DFT results

DFT (PBEsol) predicts that the (010) surface plane of monoclinic ordered In0.25Al0.75As in No. 8 (10.2-Å-thick slab) has a conduction band minimum below the vacuum level of 4.49 eV.